Computed values

MACE-MPA-0 (machine-learned potential) predicts that KZrTe2 (R3m) has a C44 of 20.11 GPa, a Hill-averaged Poisson ratio of 0.277, a speed of sound (longitudinal, polycrystalline) of 3.276 km s⁻¹, a transverse sound velocity v_t of the polycrystalline aggregate of 1.821 km s⁻¹ and an elastic Debye temperature θ_D of 189.7 K.
PBEsol gives Li-site Na in Cs2LiTlCl6 (Fm-3m) (substituted fraction x = 1/4) a substitution energy of 0.10 eV.
r2SCAN predicts that Mg3AlSc2Cd2 (Immm) has a formation enthalpy of -0.23 eV atom⁻¹.
HSE06 predicts that Cd substituting for Cu in Rb2CuTaSe4 (P-1) (1 in 4) (remark: doubtful: the cell isn't fully relaxed) has a substitution energy of 1.38 eV.
PBEsol gives ordered Mg0.8Zn0.2Se (I-4m2) a formation enthalpy of -1.10 eV atom⁻¹.
PET-OMat-S (machine-learned potential) predicts that Ni5Pt4 (I4/mmm) has a C44 of 107.0 GPa, a highest Gamma-point phonon wavenumber of the calculated cell of 246.0 cm⁻¹, a Hill-averaged Poisson ratio of 0.331, a speed of sound (longitudinal, polycrystalline) of 4.599 km s⁻¹, a transverse sound velocity v_t of the polycrystalline aggregate of 2.311 km s⁻¹ and an elastic Debye temperature θ_D of 327.6 K.
PBEsol gives a HfPdNiAl(10-10) slab (P-3m1) (10.8 Å thick layer) a workfunction of 3.98 eV.
LDA predicts that a VNi3(100) slab (Pmmn) (8.1 Å thick layer) has a workfunction of 5.26 eV.